Calculated properties

monoclinic K₂LaScTe₄ (C2/m, no. 12), lattice fixed to that of K₂LaYTe₄ by PBEsol → mean distance to the nearest neighbour 3.145 Å, mean distance from the Sc site to its 6 nearest neighbours 2.995 Å
C, freestanding sheet, in-plane uniaxial ε = +1%, ⊥ shortest lattice translation by PBEsol → mean distance to the nearest neighbour 1.424 Å, height between the outermost atoms 0.000 Å, shortest distance from C to its first shell of neighbours 1.424 Å, longest distance from C to its first shell of neighbours 1.432 Å, transverse strain in the plane -0.178 %
AgAuSe (Pnma), on the lattice of AgTlSe by PBE → mean distance to the nearest neighbour 2.552 Å, mean distance from the Au site to its 14 nearest neighbours 3.631 Å
rhombohedral Y₂ScInN₄ (R3m, no. 160), (112̄0) in-plane biaxial strain of +1%, no out-of-plane cell relaxation by PBE → mean distance to the nearest neighbour 2.371 Å, shortest distance from Sc to its first shell of neighbours 2.301 Å, longest distance from Sc to its first shell of neighbours 2.393 Å
Si2CGe (P3m1), +4.5% shear strain between [11-20] and [1-100] by PBE → mean distance to the nearest neighbour 2.052 Å, shortest distance from C to its first shell of neighbours 1.900 Å, longest distance from C to its first shell of neighbours 2.117 Å
α-Sr₃P₂O₈, under uniaxial strain of +2% in the [112̄0] direction, other dimensions fixed by r2SCAN → mean distance to the nearest neighbour 1.760 Å, shortest distance from Sr to its first shell of neighbours 2.436 Å, longest distance from Sr to its first shell of neighbours 2.802 Å
K2NiF4-type Ba₂RuO₄, under uniaxial strain of +2% in the [100] direction, other dimensions fixed by PBEsol → mean distance to the nearest neighbour 2.206 Å, shortest distance from Ba to its first shell of neighbours 2.689 Å, longest distance from Ba to its first shell of neighbours 2.818 Å
HfMo2Se5Te, sheet by PBEsol → mean distance to the nearest neighbour 2.563 Å, height between the outermost atoms 3.564 Å, lattice constant a 3.395 Å, lattice constant b 18.23 Å, mean distance from the Mo site to its 6 nearest neighbours 2.603 Å